Calculated properties

Calculations on the MnP-type NiSi(010) / 7 atomic planes of Ta-terminated rock-salt TaN(111) / MnP-type NiSi(010) junction (listed from the bottom up, matched at 3:10:3 surface cells, strained by up to 2.3%, each crystal's close-packed rows turned from the last one's by 7° then 7°) with DFT (r2SCAN) (remark: an idealized interface; a lower structure may exist) yield a net Bader charge per unit area of the lower NiSi of -5.4 e/nm², a net charge per unit area of the TaN from Bader analysis of 10.9 e/nm² and an upper-NiSi net Bader charge per unit area of -5.4 e/nm².

With LAK on r2SCAN geometries, we obtain for a Ga atom (bonded to 4 O; 3.74 Å from the defect) at an O vacancy (charge 0; the missing O was bonded to 4 In; nearest metals In at 1.6 Å, In at 2.0 Å, In at 2.2 Å, In at 2.6 Å and Ga at 3.7 Å) in amorphous In-Ga-Zn oxide (In:Ga:Zn = 4:1:1) (remark: such values missed their lab check; a learned potential made the glass; it may ionize in a larger cell) a C_Q (e²qQ/h) of ⁷¹Ga of 13.6 MHz.

Calculations on V_Ga in monoclinic gallium oxide (charge 0, spin 1/2, on the Ga site with 4 O at a mean 1.84 Å, about C1 symmetry, nucleus: Ga with 5 O at 1.87 to 2.08 Å, part of the defect, 3.19 Å from the atom with the most spin) with DD-PBE0 on HSE06 geometries (remark: this charge is never the stable one; the isotropic part lacks core polarization) yield an A_iso(⁶⁹Ga) of -3.98 MHz and an axial hyperfine coupling constant b of ⁶⁹Ga (with A∥ = a + 2b) of 0.44 MHz.

Calculations on CNMe adsorbed on bare Cu(111) (not dissociated, surface concentration 1.14E14 cm-2) with r2SCAN+rVV10 yield a Q_Bader(adsorbate), net of -0.25 e and a Φ(with adsorbate) − Φ(without adsorbate) of -0.90 eV.